According to r2SCAN meta-GGA, Be2Zr [P6/mmm] has a near-Fermi-level density of states (DOS, window half-width ≈ 0.2 eV) of 0.570 states/eV per atom and a Fermi velocity averaged over the Fermi surface of 4.636 10⁵ m/s.